Crystal; Symmetry; Case; Method; Remark; Result
Al5CoTi; #123; -; r2SCAN meta-GGA; -; lowest zone-center optical phonon frequency (negative if imaginary) 200.7 cm-1
Mg2CdSn2Te5; R3m; on the lattice of Mg2CdZn2Te5; PET-MAD-S 1.6 (machine-learned potential); -; lowest zone-center optical phonon frequency (negative if imaginary) -36.42 cm-1
monoclinic wolframite-type WCuO4; #13; +2% biaxial strain in the (010) plane; r2SCAN meta-GGA; not the ground state; lowest zone-center optical phonon frequency (negative if imaginary) 83.63 cm-1
YBiO3; #148; -; rVV10; -; lowest zone-center optical phonon frequency (negative if imaginary) 93.45 cm-1
Ag4TiTe4; I-42m; -; HISS+SOC; -; lowest zone-center optical phonon frequency (negative if imaginary) 31.13 cm-1
GeBiSe3; #148; on the lattice of SiBiSe3; PET-OMat-S+D3(BJ) (machine-learned potential); -; lowest zone-center optical phonon frequency (negative if imaginary) 24.11 cm-1
ZnCoRe2; #99; -; DFT (PBEsol); -; lowest zone-center optical phonon frequency (negative if imaginary) 133.0 cm-1
RaLi4Sb2; #166; -; PET-MAD-S 1.6 (machine-learned potential); -; lowest zone-center optical phonon frequency (negative if imaginary) 45.11 cm-1
Zn3AuPt2; #123; at 3 GPa; CHGNet 0.3.0 (machine-learned potential); doubtful: it relaxed to a cell whose proportions differ from the given one's by over 8%; lowest zone-center optical phonon frequency (negative if imaginary) 28.15 cm-1
NiAs-type ScTe; -; -; HSE06 hybrid DFT; -; lowest zone-center optical phonon frequency (negative if imaginary) 121.7 cm-1
MoVS2Se2; P3m1; at 4 GPa; rVV10; -; lowest zone-center optical phonon frequency (negative if imaginary) 36.37 cm-1
TiSiC2; #115; +1% uniaxial strain along [001]; MACE-MPA-0 (machine-learned potential); -; lowest zone-center optical phonon frequency (negative if imaginary) 115.8 cm-1
HfMgN2; #166; at 2.5 GPa; SevenNet-l3i5 (machine-learned potential); -; lowest zone-center optical phonon frequency (negative if imaginary) 163.9 cm-1
YSeI; #59; -; rVV10; -; lowest zone-center optical phonon frequency (negative if imaginary) 39.38 cm-1
RbI2; #12; -; r2SCAN meta-GGA; -; "lowest zone-center optical phonon frequency (negative if imaginary) 16.69 cm-1; average high-frequency dielectric constant 4.200; directionally averaged long-wavelength refractive index 2.050"
CsIrTe2; P-3m1; -; SevenNet-l3i5 (machine-learned potential); -; lowest zone-center optical phonon frequency (negative if imaginary) 42.48 cm-1
CuIrSc2; #225; -; DFT (PBEsol); -; lowest zone-center optical phonon frequency (negative if imaginary) 104.4 cm-1
NiCoZr2; #11; +1% biaxial strain in the (001) plane, other dimensions held; EAM (force field); doubtful: it relaxed to a cell whose proportions differ from the given one's by over 8%; lowest zone-center optical phonon frequency (negative if imaginary) 39.32 cm-1
Al2PSb; R3m; -; r2SCAN meta-GGA; -; "lowest zone-center optical phonon frequency (negative if imaginary) 46.98 cm-1; average lattice thermal conductivity at 300 K 25.15 W m-1 K-1; κ_L (⊥ c, 300 K) 30.51 W m-1 K-1; isotropic average of the lattice thermal conductivity tensor at 300 K in the absence of isotopic disorder 25.47 W m-1 K-1"
AlSc6N7; #71; -; r2SCAN meta-GGA; -; lowest zone-center optical phonon frequency (negative if imaginary) -100.0 cm-1
YTiO; P4/nmm; -; MACE-MPA-0 (machine-learned potential); -; lowest zone-center optical phonon frequency (negative if imaginary) 115.6 cm-1
Ge4SnSSe4; #160; -; PET-MAD-S 1.6 (machine-learned potential); -; lowest zone-center optical phonon frequency (negative if imaginary) 35.86 cm-1
SnGe3C2; #156; at 5 GPa; r2SCAN meta-GGA; -; lowest zone-center optical phonon frequency (negative if imaginary) 65.00 cm-1
Na2Li2CaP2; R-3m; on the lattice of Na2Li2SrP2; PET-OMAD-S (machine-learned potential); -; lowest zone-center optical phonon frequency (negative if imaginary) 105.9 cm-1
SnGe; C2/m; at 2 GPa; r2SCAN meta-GGA; -; lowest zone-center optical phonon frequency (negative if imaginary) 42.50 cm-1
NiO2F2; #2; +2.4% uniaxial strain along [010]; rVV10; -; lowest zone-center optical phonon frequency (negative if imaginary) 145.6 cm-1
Cd2HgZnTe4; P3m1; +6.75% shear strain between [0001] and [11-20]; PET-OMAD-S (machine-learned potential); -; lowest zone-center optical phonon frequency (negative if imaginary) 18.54 cm-1
NiZrAs; #194; -; HSE12s; -; lowest zone-center optical phonon frequency (negative if imaginary) 99.17 cm-1
SnNi8; #139; -; PET-OMat-S (machine-learned potential); -; lowest zone-center optical phonon frequency (negative if imaginary) 132.3 cm-1
Zn2CdMgSe2S2; #5; -1.5% biaxial strain in the (001) plane; r2SCAN meta-GGA; -; lowest zone-center optical phonon frequency (negative if imaginary) 65.95 cm-1
InGaN2; R3m; -; DFT (PBEsol); -; lowest zone-center optical phonon frequency (negative if imaginary) 62.69 cm-1
Au5Pt; #65; -3.6% biaxial strain in the (100) plane, other dimensions held; EAM (force field); -; lowest zone-center optical phonon frequency (negative if imaginary) 79.65 cm-1